DFT results

crystal  space group  case  theory  remark  ΔE relative to the FM-initialized calculation [meV per Fe atom]
PdFe  R$\bar{3}$m  treated as non-magnetic  DFT-r2SCAN  doubtful: it includes the strain energy of another functional's geometry  1491